Q: What does HSE06 on r2SCAN geometries give for an In atom (bonded to 6 O at 2.07 to 2.65 Å) in reduced-density amorphous InGaZnO4 (ρ = 5.24 g cm⁻³) (quenched, defect-free, sample ID 6) (remark: such values missed their lab check, which had only other elements; a learned potential made the glass)?
A: The ¹¹⁵In NQCC (C_Q) is 313 MHz.

Task: estimate the LAK on r2SCAN geometries result for an In atom (bonded to 5 O; 3.96 Å from the defect) (the lower in coupling of 2 such) at an O vacancy (charge 0; the missing O was bonded to 3 In; nearest metals In at 1.9 Å, In at 2.4 Å, In at 3.1 Å, In at 3.7 Å and In at 3.8 Å) in amorphous In2O3 (remark: such values missed their lab check, which had only other elements; a learned potential made the glass; the structure isn't a minimum in HSE06; it may ionize in a larger cell; includes a lasting rearrangement of the glass).
Answer: ¹¹⁵In NQCC (C_Q) 142 MHz

Task: estimate the LAK on r2SCAN geometries result for an In atom (neighbours O at 2.05, 2.08, 2.15, 2.17 and 2.25 Å; nearest metal Ga at 3.01 Å; 2.56 Å from the defect) at interstitial H (charge +1; as a hydroxyl; nearest metals In at 2.5 Å, In at 2.6 Å, Ga at 2.6 Å, In at 2.6 Å and In at 2.7 Å) in a-In-Ga-O (cation ratio In:Ga = 2:1) (remark: such values missed their lab check, which had only other elements; a learned potential made the glass).
Answer: ¹¹⁵In NQCC (C_Q) 356 MHz and quadrupolar asymmetry parameter ηQ 0.38

Q: What does HSE06 on r2SCAN geometries give for an In atom (bonded to 5 O at 2.02 to 2.23 Å) in amorphous mixed oxide of indium, gallium and zinc in the atomic proportions 2:1:1 (quenched, defect-free, sample ID 6) (remark: such values missed their lab check, which had only other elements; a learned potential made the glass)?
A: The ¹¹⁵In NQCC (C_Q) is 288 MHz.

Task: estimate the DFT (r2SCAN) result for an In atom (bonded to 5 O; 3.77 Å from the defect) at an O vacancy holding one H (charge -1; as H on metal; the missing O was bonded to 1 In, 2 Ga and 1 Zn; nearest metals Ga at 1.8 Å, In at 2.0 Å, In at 2.2 Å, Zn at 2.5 Å and In at 3.2 Å) in amorphous mixed oxide of indium, gallium and zinc in the atomic proportions 1:2:1 (remark: such values missed their lab check, which had only other elements; a learned potential made the glass; the structure isn't a minimum in HSE06; metals trap two of the electrons, and in HSE06 such forms are almost never as stable as charge +1).
Answer: ¹¹⁵In NQCC (C_Q) -254 MHz and quadrupolar asymmetry parameter ηQ 0.43

Q: What does HSE06 on r2SCAN geometries give for an In atom (bonded to 6 O; 3.71 Å from the defect) at interstitial H (charge -1; as a hydroxyl; nearest metals Ga at 2.3 Å, In at 2.7 Å, In at 2.7 Å, Zn at 3.1 Å and In at 3.2 Å) in amorphous mixed oxide of indium, gallium and zinc in the atomic proportions 3:1:2 (remark: such values missed their lab check, which had only other elements; a learned potential made the glass; metals trap two of the electrons, and in HSE06 such forms are almost never as stable as charge +1; includes a lasting rearrangement of the glass)?
A: The ¹¹⁵In NQCC (C_Q) is -81 MHz.

Task: estimate the r2SCAN with semicore states result for an In atom (bonded to 5 O at 2.07 to 2.26 Å) in amorphous mixed oxide of indium, gallium and zinc in the atomic proportions 4:1:1 (quenched, defect-free, sample ID 4) (remark: such values missed their lab check, which had only other elements; a learned potential made the glass).
Answer: ¹¹⁵In NQCC (C_Q) -206 MHz

Q: What does DFT (r2SCAN) give for an In atom (bonded to 5 O at 2.04 to 2.25 Å) in amorphous mixed oxide of indium, gallium and zinc in the atomic proportions 10:1:1 (quenched, defect-free, sample ID 4) (remark: such values missed their lab check, which had only other elements; a learned potential made the glass)?
A: The ¹¹⁵In NQCC (C_Q) is 390 MHz and the quadrupolar asymmetry parameter ηQ is 0.29.

Q: What does HSE06 on r2SCAN geometries give for an In atom (bonded to 5 O at 2.06 to 2.21 Å) in amorphous mixed oxide of indium, gallium and zinc in the atomic proportions 4:2:3 (quenched, defect-free, sample ID 5) (remark: such values missed their lab check, which had only other elements; a learned potential made the glass)?
A: The ¹¹⁵In NQCC (C_Q) is 135 MHz.

Q: What does DFT (r2SCAN) give for an In atom (bonded to 6 O at 2.10 to 2.31 Å) in amorphous In-Zn oxide (In:Zn = 1:3) (defect-free, quenched sample 2) (remark: such values missed their lab check, which had only other elements; a learned potential made the glass)?
A: The ¹¹⁵In NQCC (C_Q) is 157 MHz and the quadrupolar asymmetry parameter ηQ is 0.86.

Q: What does LAK on r2SCAN geometries give for an In atom (with a share of the trapped electrons; neighbours O at 2.07, 2.11, 2.26 and 2.33 Å; nearest metal In at 3.05 Å; 2.78 Å from the defect) at interstitial H (charge -1; as a hydroxyl; nearest metals Zn at 2.4 Å, Zn at 2.5 Å, In at 2.6 Å, In at 2.6 Å and In at 2.8 Å) in a-In-Zn-O (cation ratio In:Zn = 1:2) (remark: such values missed their lab check, which had only other elements; a learned potential made the glass; it may ionize in a larger cell; metals trap two of the electrons, and in HSE06 such forms are almost never as stable as charge +1; includes a lasting rearrangement of the glass; the sign means little, as η is near 1)?
A: The ¹¹⁵In NQCC (C_Q) is 225 MHz and the quadrupolar asymmetry parameter ηQ is 0.88.

Task: estimate the HSE06 on r2SCAN geometries result for an In atom (with a share of the trapped electrons; neighbours O at 2.15, 2.22, 2.23 and 2.36 Å; nearest metal Zn at 2.52 Å; 2.73 Å from the defect) at an O vacancy holding one H (charge -1; as H on metal; the missing O was bonded to 1 In, 1 Ga and 2 Zn; nearest metals Ga at 1.5 Å, Zn at 1.9 Å, Zn at 2.6 Å, In at 2.7 Å and Ga at 3.6 Å) in amorphous mixed oxide of indium, gallium and zinc in the atomic proportions 1:3:2 (remark: such values missed their lab check, which had only other elements; a learned potential made the glass; it may ionize in a larger cell; metals trap two of the electrons, and in HSE06 such forms are almost never as stable as charge +1).
Answer: ¹¹⁵In NQCC (C_Q) -292 MHz and quadrupolar asymmetry parameter ηQ 0.41